Simulation summary

GGA-PBEsol gives hafnium germanate (HfGeO₄) (space group #88) a computed band-gap energy of 4.22 eV.